With PET-OMat-S (machine-learned potential), we obtain for Lu<sub>2</sub>TeSeH<sub>2</sub> (P-6m2, no. 187) (1/1 SL) a volume of 17 Å³ per atom.
With HSEsol+SOC, we obtain for ScRhPtPd (Pmmm, no. 47) a volume of 15 Å³ per atom.